| formula | space group | theory | average nearest-neighbor distance at the 13-coordinate Ca site [Å] |
|---|---|---|---|
| Ca2Ir2Al7Cd | P2/m | r2SCAN | 3.282 |